AlN, pair made of a Be substitutional on Al and a Ge substitutional on Al, charge +1, spin 1/2, about C1 symmetry, nucleus: Al with 4 N at 1.87 to 1.90 Å, 1.89 Å from the atom with the most spin by DD-PBE0 on HSE06 geometries (remark: the isotropic part lacks core polarization) -> isotropic ²⁷Al HFCC -26.9 MHz, ²⁷Al dipolar hyperfine coupling b (A_∥ = a_iso + 2b) 1.02 MHz
alpha-Al2O3, pair made of a Zn substitutional on Al and a vacant O site, charge 0, spin 1/2, about C1 symmetry, nucleus: Al with 5 O at 1.79 to 1.98 Å, 2.79 Å from the atom with the most spin by r²SCAN on HSE06 geometries (remark: the isotropic part lacks core polarization) -> isotropic ²⁷Al HFCC 21.9 MHz, ²⁷Al dipolar hyperfine coupling b (A_∥ = a_iso + 2b) 4.76 MHz